Simulation summary

r²SCAN+D3(BJ) gives Cd<sub>5</sub>HgO<sub>6</sub> (space group C2/m) a mean distance from Hg to its 2 nearest neighbours of 2.410 Å and a mean distance from Cd to its 2 nearest neighbours of 2.332 Å.